Computed values

When a 2D slab of monoclinic Ca2MnBr6 [C2/m] (2 layers) is calculated with LDA+U, the net magnetic moment μ is 0.6 μB per atom.

We ran DFT-PBEsol on the (100) face of tetragonal Ni6SnSe2 [I4mm] (5.5 Å film) and found that its vacuum work function is 4.7 eV.

We ran PET-OMat-S (machine-learned potential) on a neutral Vac_S center (6-fold site) in hexagonal Na2NbVS4 [P-6m2] (32-atom cell, from the pure elements) and found that its formation energy E_f is 3.9 eV.

We ran HSE12 on the (110) face of tetragonal BeGeN2 [I-42d] (4.4 Å film) and found that its ionization potential is 6.6 eV.

We ran r2SCAN+SOC on a Zr_Nb center in tetragonal Nb4O5 [P4_2/nmc] (1 in 16) and found that its density of states within about 0.4 eV of the Fermi energy is 0.291 states/eV per atom.

We ran EV93 on the (100) face of orthorhombic Ru2PtGa3 [Cmmm] (8.4 Å film) and found that its density of states within about 0.2 eV of the Fermi energy is 0.592 states/eV per atom.

When an Au_Cu center in tetragonal BaCu2O2 [I4_1/amd] (1 in 12) is calculated with vdW-DF3-opt1 (remark: doubtful: it includes the strain energy of another functional's geometry), the ΔE_sub is 0.5 eV.

We ran TM on a Sb_Te center in tetragonal Hg2SeTe [I-42d] (1 in 8) and found that its theoretical energy gap between occupied and unoccupied states is 0.000 eV.

We ran DFT-r2SCAN on a Ti_Sn center in trigonal Ba3ScSn2O9 [P-3m1] (1 in 6) and found that its spin polarization P close to the Fermi level is -37.51 % and its maximum spin magnetic moment on a single atom is 0.162 μ_B.

When a neutral V_Mg center in trigonal MgCd2HgTe4 [P3m1] (32-atom cell) is calculated with DFT-HSE06 (remark: doubtful: the moment doesn't fit the electron count, so bands are partly filled on this k-mesh), the theoretical widest gap in the density of states around E_F is 0.980 eV, the theoretical energy gap between occupied and unoccupied states is 0.000 eV, the total spin moment m_s of the cell is 1 μ_B and the maximum spin magnetic moment on a single atom is 0.185 μ_B.

We ran r2SCAN+D3(BJ) on orthorhombic Zn2CdHgAs8 [C222] (remark: doubtful: it includes the strain energy of another functional's geometry) and found that its formation energy referenced to the F222 phases of ZnCdAs4 and ZnHgAs4 is 0.134 meV/atom.

When In3Al2As4Sb [Imm2] is calculated with DFT-PBEsol, the lowest q = 0 optical phonon frequency ν_opt (minus sign if imaginary) is 38.82 1/cm.

We ran DFT-r2SCAN on a Si_P center (next to 1 Nb and 5 Ta) in monoclinic TaNbP2 [Pc] (1 in 16) and found that its a is 4.725 Å, its b lattice parameter is 9.448 Å, its cell length c is 6.173 Å, its average distance from the dopant site to its 6 nearest neighbors is 2.568 Å and its relative variation of the volume per atom is 0.402 %.

When the (001) face of orthorhombic HfSn2GeO8 [Immm] (10.0 Å film) is calculated with DFT-PBEsol, the surface energy σ is 1.2 J m-2.

When Y3RuAu2 [P4/mmm] is calculated with PET-OMat-S (machine-learned potential), the elastic tensor component C44 is 35.89 GPa, the Hill-averaged Poisson ratio is 0.326, the longitudinal wave velocity of the polycrystalline aggregate is 3.821 km/s, the transverse wave speed c_T in a polycrystalline solid is 1.943 km/s and the θ_D^el is 231.0 K.

When the (100) face of tetragonal AgZnGa [I4mm] (12.1 Å film) is calculated with PBEsol+D3(BJ), the vacuum work function is 4.2 eV.

When the (001) surface of perovskite YGaO3 [Pnma] (7.9 Å film) is calculated with PET-OMAD-S (machine-learned potential), the surface energy σ is 1.4 J m-2.

We ran DFT (LDA) on monoclinic CaY2Au2CuIn3 [Cm] and found that its density of states within about 0.4 eV of the Fermi energy is 0.481 states/eV per atom.

When monoclinic Ag4Cu [C2/c] is calculated with vdW-DF (remark: doubtful: it includes the strain energy of another functional's geometry), the heat of formation is 0.1 eV per atom.

We ran DFT-PBEsol on the (110) face of tetragonal WFePt2 [P4/mmm] (3.8 Å film) and found that its vacuum work function is 4.9 eV.

We ran vdW-DF3-opt1 on a neutral V_Sn center in cubic SrAu4Sn [F-43m] (24-atom cell) and found that its theoretical energy gap between occupied and unoccupied states is 0.000 eV.

We ran EV93 on the (11-20) face of trigonal In2Al2AsSb3 [P3m1] (4.4 Å film) and found that its electron affinity χ is 3.2 eV.

We ran DFT-r2SCAN on the (101) face of tetragonal FeIn2Se4 [I-42m] (5.1 Å film) and found that its average nearest-neighbor distance is 2.510 Å, its film thickness t from the outermost nuclear positions is 3.683 Å and its minimum nearest-neighbour distance is 2.470 Å.

When a 2D slab of monoclinic Hf2VSnSe8 [P2/m] (2 layers) is calculated with PBEsol+DMFT (remark: not the ground state), the largest long-lived d-shell local moment in the paramagnetic state is 1.072 μ_B, the largest instantaneous d-electron local moment is 1.968 μ_B and the effective mass enhancement is 2.124.